Calculated properties

ordered Na0.75Li0.25Cl (P-43m) | GGA-PBEsol | CBM effective mass 0.48 mₑ
ordered Hf0.5Zr0.5Zn3 (I4mm), at the lattice parameters of HfZrAl6 | GGA-PBEsol | average DOS within approximately ±0.2 eV of the Fermi level 0.712 states/eV per atom
Al7Ag (Pmmm), at the lattice parameters of CuAl7 | GGA-PBEsol | nearest-neighbor distance averaged over all atoms 2.782 Å | average nearest-neighbor distance at the 12-coordinate Ag site 2.804 Å
AuCuAg (I4mm) | PET-OMAD-S (machine-learned potential) | atomic volume 15.0 Å³/atom
NbSiO4 (Cmmm) | GGA-PBE | average DOS within approximately ±0.2 eV of the Fermi level 0.209 states/eV per atom
orthorhombic TiBaO3, (001) biaxial strain, ε∥ = +3%, ε⊥ = 0 | LDA | nearest-neighbor distance averaged over all atoms 2.064 Å | d_min(O–first shell) 1.854 Å | distance from oxygen to the furthest atom in its first coordination sphere 2.179 Å
Fe4HfCa (P-6m2), ferromagnetically ordered | GGA-PBE | atomic volume 15.1 Å³/atom
SnZrS4 (Imma) | MACE-MPA-0 (machine-learned potential) (remark: without LO-TO splitting) | maximum zone-center phonon frequency (no LO-TO splitting) 314 cm⁻¹